Ge5S2Se2Te (Cm), (010) facet, 7.8 Å slab
functional: SG4
electron affinity χ: 4.0 eV

MnAl (Pm-3m), Re_{Mn}, substitution level 1/16
functional: hybrid DFT (HSE06)
density of states within about 0.4 eV of the Fermi energy: 0.320 states/eV per atom
spin polarisation near the Fermi level: -34.76 %
net spin magnetization integrated over the cell: 53.88 μB
max. atomic spin moment ms: 3.929 μB

Sc2Se3 (Fddd), (001) surface, 22.8 Å film
functional: DFT (PBEsol)
E_surf: 0.5 J m⁻²

VCr4Al (P4/mmm), (101) facet, 10.9 Å slab
functional: DFT (PBEsol)
net magnetic moment μ: 0.1 μB per atom

FeCo5Ga6 (Immm), (001) surface, 18.1 Å film
functional: HISS
E_vac − EF: 4.7 eV

Ta8SeS3 (I4mm)
functional: rev-vdW-DF2
density of states within about 0.4 eV of the Fermi energy: 0.552 states/eV per atom
energy relative to the composition-weighted average of Ta2Se and Ta2S in their P4/nmm forms: 4.201 meV atom⁻¹

L12-ordered Fe3Pt, (311) facet, 4.4 Å slab
functional: PET-OMat-S (machine-learned potential)
E_surf: 2.2 J m⁻²

RbNa5As2 (Immm)
functional: DFT (PBEsol)
remark: without LO-TO splitting
ω_max(Γ): 238 1/cm

Ba2Au4AlGe3 (P-4m2), Al_{Au}× (site 3 of 3), 30 atoms per supercell
functional: DFT (r2SCAN)
average nearest-neighbor outward relaxation at the defect site: 0.000 Å
largest atomic shift in the host crystal: 0.068 Å

LaRhAsO (P4/nmm), (100) facet, 4.1 Å slab
functional: hybrid DFT (HSE06)
E_vac − EF: 4.3 eV

PNO (Cc), F_{O}, substitution level 1/12
functional: HSEsol
computed energy separation between the highest filled and lowest empty states: 2.718 eV
net spin magnetization integrated over the cell: 1 μB
max. atomic spin moment ms: 0.290 μB

PdNi2Au3Sn6 (P-3m1), (10-10) surface, 10.7 Å film
functional: HSEsol
E_vac − EF: 4.5 eV

LuLaO2 (R-3m), (11-20) facet, 6.7 Å slab
functional: SevenNet-l3i5 (machine-learned potential)
E_surf: 0.9 J m⁻²

Sc2AgGa2 (P4/mbm), H_{i}×, 30-atom cell, chemical potentials of the pure elements
functional: DFT (PBEsol)
E_form: -0.5 eV

SrLaRu2Ge2 (P4mm)
functional: DFT (PBEsol)
density of states within about 0.4 eV of the Fermi energy: 0.657 states/eV per atom

Ni2Ge (P-62m), Al_{Ge} (site 1 of 2), substitution level 1/9
functional: DFT (PBEsol)
density of states within about 0.4 eV of the Fermi energy: 0.600 states/eV per atom

BeCu2SnSe4 (I-4), Bi substituting for Sn, 1 in 4
functional: SG4
substitution energy: 1.0 eV

V5Pd (C2/m), (100) facet, 17.7 Å slab
functional: DFT (PBEsol)
density of states within about 0.2 eV of the Fermi energy: 1.019 states/eV per atom

BaAu6Si8 (R-3), Ge_{Si} (6-fold site), substitution level 1/16
functional: DFT (r2SCAN)
lattice parameter a: 9.067 Å
unit-cell parameter c: 12.21 Å
average bond length at the dopant site (6 nearest neighbors): 2.559 Å
volumetric strain based on volume per atom: 0.655 %

WVS2Se2 (P3m1), Va_{Se}× (site 2 of 4), 36 atoms per supercell
functional: rVV10
density of states within about 0.4 eV of the Fermi energy: 0.288 states/eV per atom
spin polarisation near the Fermi level: -33.19 %
net spin magnetization integrated over the cell: 5.243 μB
max. atomic spin moment ms: 0.845 μB

MgRuNiGa (F-43m)
functional: r2SCAN+rVV10
density of states within about 0.4 eV of the Fermi energy: 0.396 states/eV per atom

CsRbAg6S4 (C2/m)
functional: HISS+SOC
mean atomic volume: 32 A^3/atom

ZrNiCuZn (F-43m), Mn_{Ni}, substitution level 1/8
functional: DFT (PBEsol)
substitution energy: 1.4 eV

Rb2Cd2OSe2 (P-1)
functional: DFT (PBEsol)
computed Eg: 1.3 eV

TaW3S4Se4 (Cm), Cl_{Se} (site 4 of 4), substitution level 1/8
functional: vdW-DF-C09
remark: doubtful: it includes the strain energy of another functional's geometry
substitution energy: -1.4 eV

Ra2CuPoO6 (Fm-3m), Va_{Cu}×, 40 atoms per supercell
functional: PBEsol+U
density of states within about 0.4 eV of the Fermi energy: 0.733 states/eV per atom

ZrTe2S (P21/m)
functional: HSE06+D3(BJ)
computed Eg: 0.0 eV

UMnO4 (Imma)
functional: AM05+U
max. atomic spin moment ms: 4.464 μB

Rb2NiAs2 (Cmcm), (100) facet, 10.2 Å slab
functional: BEEF-vdW
remark: doubtful: it includes the strain energy of another functional's geometry
E_surf: 0.3 J m⁻²

BaBePH (P3m1)
functional: PET-MAD-S 1.6 (machine-learned potential)
GH: 43.99 GPa
VRH Young's modulus: 106.3 GPa
C11: 122.2 GPa
C12: 24.30 GPa
C13: 36.75 GPa
C33: 107.2 GPa

FrNa2Li3P2 (R-3m)
functional: hybrid DFT (HSE06)
computed Eg: 1.4 eV

Zr2ZnAl, thin (010)-oriented layer, film thickness ~8 Å, plane indexed on the ordered lattice, Sn replacing the outermost Al atoms
functional: hybrid DFT (HSE06)
computed Eg: 0.0 eV